Computed values

Nb in Im-3m, Sn on Nb's site at the coherent twin boundary on (112), after sliding sideways from the ideal structure by r2SCAN => Bader charge on Sn at the site closest to the fault plane -0.91 e, nearest-neighbour distance of Sn at the site closest to the fault plane 2.899 Å, Bader charge of Sn far from the fault -0.92 e, d_NN(Sn) far from the fault 2.939 Å, relaxation volume far from the fault 2.8 Å³
rutile SnO₂, gold-for-tin substitution, charge +1, atom: Sn with 6 O at 2.05 to 2.09 Å, 3.2 Å from the defect by r2SCAN => Sn Bader charge q (ground state) 2.58 e, Δq_Bader(Sn) relative to the pristine bulk 0.00 e
an extra Sn atom in organosilicate glass (SiCOH) with two methyl groups to three Si, charge +1, mean over cells' lowest sites by r2SCAN (remark: the glass is a bond-switching model) => Sn Bader charge 0.87 e, total magnetic moment 1 Bohr magnetons
gaseous tin dichloride (SnCl2), Sn atom (bonded to 2 Cl), isolated molecule by r2SCAN on r2SCAN+rVV10 geometries => ground-state q_Bader(Sn) 1.18 e, Bader charge on Sn in the core-hole state, including the charge of the hole 1.65 e
single Sn atom on unsupported graphene with a six-carbon hole (one ring) functionalized with H, one per rim atom on all 6 rim atoms, where it lands by r2SCAN+rVV10 => Sn Bader charge 0.69 e, Hirshfeld magnetic moment of Sn 0.00 Bohr magnetons, total magnetic moment 0 Bohr magnetons, shortest Sn–C interatomic distance 2.41 Å
isolated Sn atom on defective free-standing ML 1H-WSe₂ (one V_Se, upper Se sublayer), where it lands from below by r2SCAN+rVV10 => Sn Bader charge 0.19 e, Hirshfeld magnetic moment of Sn 1.44 Bohr magnetons, total magnetic moment 2 Bohr magnetons, shortest Sn–Se interatomic distance 2.69 Å
WSi₂ in I4/mmm, #139, Sn substituting for Si at the (110) stacking fault, with a shift of 1/4[1-11] by r2SCAN => Bader charge on Sn at the site closest to the fault plane 0.25 e, nearest-neighbour distance of Sn at the site closest to the fault plane 2.66 Å, Bader charge of Sn far from the fault 0.25 e, d_NN(Sn) far from the fault 2.646 Å, relaxation volume far from the fault 9.3 Å³
NiSi in Pnma, #62, tin-for-nickel substitution by r2SCAN => net Bader charge of tin 0.36 e, atomic magnetic moment of tin 0.0 Bohr magnetons, relaxation volume 17.3 Å³, d_min(Sn-Si) 2.55 Å, d_min(Sn-Ni) 2.61 Å
InN in P63mc, Sn on N's site at the I1 stacking fault on (0001), charge -1 by r2SCAN => Bader charge on Sn at the site closest to the fault plane -0.56 e, nearest-neighbour distance of Sn at the site closest to the fault plane 2.583 Å, Bader charge of Sn far from the fault -0.58 e, d_NN(Sn) far from the fault 2.585 Å
one Sn atom on free-standing pristine monolayer 1H-MoS2, where it lands by r2SCAN+rVV10 => Sn Bader charge 0.36 e, Hirshfeld magnetic moment of Sn 1.28 Bohr magnetons, total magnetic moment 2 Bohr magnetons, shortest Sn–S interatomic distance 2.52 Å
wurtzite ZnO in P63mc, Mg on Zn's site next to Sn on Zn's site, charge +2, atom: Sn with 4 O at 1.97 to 1.99 Å, part of the defect by r2SCAN => Sn Bader charge q (ground state) 2.32 e
α-cristobalite SiO2(101) with 4.9 single silanols per nm², Sn atom (in C6H18N3Sn; bonded to 3 N, and to O of the surface) of the adsorbed product of the step O-H* + Sn(NMe2)4 → O-Sn(NMe2)3* + HNMe2, coverage 0.61 per nm² by r2SCAN on r2SCAN+rVV10 geometries (remark: the product may have lower forms) => ground-state q_Bader(Sn) 2.17 e, Bader charge on Sn in the core-hole state, including the charge of the hole 2.40 e, Bader electrons gained by the adsorbate upon core-hole creation (overestimates the charge transfer) 0.19
amorphous TiSi with one Ti atom replaced by Sn, mean over sites by r2SCAN (remark: a learned potential made the glass) => Sn Bader charge -0.16 e, atoms-in-molecules (AIM) volume of Sn 21.0 Å³, local moment on the Sn atom 0.0 Bohr magnetons, nearest-neighbor distance of Sn 2.67 Å
W in Im3̄m, #229, tin on the tungsten sublattice at the γ_us configuration for (110) slip by 1/2[11̄1] by r2SCAN => Bader charge on Sn at the site closest to the fault plane -0.08 e, nearest-neighbour distance of Sn at the site closest to the fault plane 2.79 Å, Bader charge of Sn far from the fault -0.04 e, d_NN(Sn) far from the fault 2.808 Å, relaxation volume far from the fault 3.5 Å³
monoclinic HfO2 in P21/c, Sn on Hf's site next to interstitial H, charge -1, atom: Sn with 7 O at 2.01 to 2.40 Å, part of the defect by r2SCAN => Sn Bader charge q (ground state) 2.55 e
amorphous Ru₃₇Ta₃₇N₂₆ with one Ta atom replaced by Sn, mean over sites by r2SCAN (remark: a learned potential made the glass) => Sn Bader charge 0.61 e, atoms-in-molecules (AIM) volume of Sn 16.8 Å³, local moment on the Sn atom 0.0 Bohr magnetons, nearest-neighbor distance of Sn 2.34 Å
GaSb in F4̄3m, #216, tin on a gallium site at an antiphase domain boundary lying on (110), charge +1 by r2SCAN (VASP) => Bader charge on Sn at the site closest to the fault plane 0.3 e, minimum Sn–Ga separation for the site nearest the fault plane 2.634 Å, off-center displacement of Sn at the site closest to the fault plane 0.02 Å, Bader charge of Sn far from the fault 0.4 e, shortest Sn–Sb bond length far from the fault 2.813 Å, off-site shift Δr(Sn) at a site remote from the fault 0.01 Å
Ge in Fd-3m, Sn on Ge's site at the coherent twin boundary on (111), charge 0 by r2SCAN (VASP) => Bader charge on Sn at the site closest to the fault plane 0.3 e, minimum Sn–Ge separation for the site nearest the fault plane 2.593 Å, off-center displacement of Sn at the site closest to the fault plane 0.01 Å, Bader charge of Sn far from the fault 0.3 e, shortest Sn–Ge bond length far from the fault 2.591 Å, off-site shift Δr(Sn) at a site remote from the fault 0.00 Å
alpha-Al₂O₃ in R3̄c, #167, tin-for-aluminum substitution, charge -1, atom: Sn with 6 O at 2.16 to 2.40 Å, part of the defect by r2SCAN => Sn Bader charge q (ground state) 1.46 e
ZrN in Fm-3m, Sn on N's site by r2SCAN => net Bader charge of tin -1.41 e, atomic magnetic moment of tin 0.0 Bohr magnetons, relaxation volume 23.3 Å³, d_min(Sn-Zr) 2.55 Å, d_min(Sn-N) 3.30 Å
isolated Sn atom on defective free-standing ML 1H-WS₂ (one V_S, upper S sublayer), where it lands from above by r2SCAN+rVV10 => Sn Bader charge 0.48 e, Hirshfeld magnetic moment of Sn 0.33 Bohr magnetons, total magnetic moment 2 Bohr magnetons, shortest Sn–W interatomic distance 2.98 Å
AlN in P6₃mc, #186, Sn_N at the (112̄0) prismatic stacking fault, with a shift of 1/2[1-101], charge -1 by r2SCAN => Bader charge on Sn at the site closest to the fault plane -2.64 e, nearest-neighbour distance of Sn at the site closest to the fault plane 2.34 Å, Bader charge of Sn far from the fault -2.70 e, d_NN(Sn) far from the fault 2.331 Å
H/Ru(0001) (1 ML, fcc hollow), Sn atom (in C6H18N3Sn; bonded to 3 N, and to Ru of the surface) of reacted Sn(NMe2)4 (split into C6H18N3Sn (on Ru) and C2H7N (with H from the slab, with no bond to the surface)), coverage 0.99 per nm² by r2SCAN on r2SCAN+rVV10 geometries (remark: other products may be lower) => ground-state q_Bader(Sn) 1.68 e, Bader charge on Sn in the core-hole state, including the charge of the hole 1.75 e, Bader electrons gained by the adsorbate upon core-hole creation (overestimates the charge transfer) 0.85
amorphous Cu₅₀Ta₅₀ with one Cu atom replaced by Sn, mean over sites by r2SCAN (remark: a learned potential made the glass) => Sn Bader charge -0.33 e, atoms-in-molecules (AIM) volume of Sn 19.0 Å³, local moment on the Sn atom 0.0 Bohr magnetons, nearest-neighbor distance of Sn 2.51 Å
MoSi₂ in I4/mmm, #139, tin-for-silicon substitution by r2SCAN => net Bader charge of tin 0.24 e, atomic magnetic moment of tin 0.0 Bohr magnetons, relaxation volume 9.5 Å³, d_min(Sn-Mo) 2.66 Å, d_min(Sn-Si) 2.68 Å
one Sn atom on substrate-free monolayer 1H-TaS₂ with an isolated O_S point defect in the top S sublayer, where it lands from below by rev-vdW-DF2 => Sn Bader charge 1.02 e, Hirshfeld magnetic moment of Sn 0.00 Bohr magnetons, total magnetic moment 0 Bohr magnetons, shortest Sn–S interatomic distance 2.61 Å, shortest Sn–Ta interatomic distance 3.34 Å
GaN in P63mc, Sn on N's site at the I2 stacking fault on (0001), charge -1 by r2SCAN => Bader charge on Sn at the site closest to the fault plane -0.54 e, nearest-neighbour distance of Sn at the site closest to the fault plane 2.326 Å, Bader charge of Sn far from the fault -0.60 e, d_NN(Sn) far from the fault 2.331 Å
ZnGaInO₄ in P2/m, #10, tin-for-gallium substitution neighboring a gallium vacancy, Ga and Zn ordered in rows, charge -2, atom: Sn with 5 O at 1.95 to 2.07 Å, part of the defect by r2SCAN => Sn Bader charge q (ground state) 2.44 e
Sn interstitial in a-SiO₂, charge 0, mean over cells' lowest sites by r2SCAN (remark: a learned potential made the glass) => Sn Bader charge 1.04 e, total magnetic moment 0 Bohr magnetons